r²SCAN predicts that a (110)-oriented LiPtAl₂ surface (space group Fm-3m) has a vacuum work function of 3.7 eV. HSE06 with spin-orbit coupling where it matters, at 300 K predicts that InAsSe₃ (space group C2/m) (carriers: electrons) has a m*_DOS,e (HSE06) of 0.38 m0. r²SCAN with independent particles and HSE06's gap predicts that HfTi₅O₁₂ (space group Cmmm) has an Abbe no. of 18.0, a variation of the optical absorption onset with polarisation of 0.07 eV, an IPA optical dielectric constant of 5.59, a theoretical maximum solar cell efficiency for a film 500 nm thick of 0.1 % and an optical absorption coefficient α at 589 nm of 0.00 per μm. r²SCAN+rVV10 gives Mg₂PdCuSnSb (space group R3m) a G-modulus of 37 GPa and a Young's modulus of 97 GPa. GGA-PBEsol gives BaSnGeSbAs (space group P4₂) (temperature: 300) a 4ph share of the total scattering rate of heat-carrying phonons in a PBEsol phonon BTE calculation at 300 K of 26.0 % and a PBEsol BTE phonon MFP at 50% thermal conductivity accumulation at 300 K of 10.2 nm. r²SCAN gives AgCuIn₂S₄ (space group Pc) a volume per atom of 23 A^3/atom. r²SCAN gives Mg₂AuGa₈ (space group P4/mmm) a G-modulus of 6 GPa and a Young's modulus of 18 GPa. r²SCAN predicts that PbHfSiO₅ (space group P-1) has a volume per atom of 13 A^3/atom. r²SCAN predicts that Tm₃S₂ (space group P-3m1) (remark: 4f moments left out; the magnetic order is undecided) has a net magnetization of 0.1 μB/atom. HSE gives Na₂In₂Bi₂Sb₅As (space group P2₁/m) a calculated E_g^dir of 0.76 eV. r²SCAN predicts that Sc₂ZnN (space group P4/nmm) has a ρ of 4.67 g/cm³, an energy above the lowest-energy combination of other phases of 152 meV per atom, a cohesion energy of 4.72 eV per atom and an electronic DOS g(E_F) of 0.35 per eV per atom. r²SCAN+rVV10, from the optical spectrum gives K₄Ba₃Bi₇O₂₁ (space group P4/mmm) a free-carrier plasma energy of 3.57 eV. HSE predicts that CoSiSe (space group P21/c) has a calculated bandgap energy of 1.3 eV. HSE predicts that Pt₂SnO₆ (space group P2₁/c) has a net magnetization of 0.0 μB/atom. r²SCAN gives MnF₂ (space group Pa-3) a calculated bandgap energy of 2.9 eV. In experiments on MnF2 (phase not stated), the band gap is 9.9 eV (polymorph uncertain). r²SCAN+rVV10 predicts that K4Al4Sn19 (space group I-43m) has a calculated bandgap energy of 0.6 eV.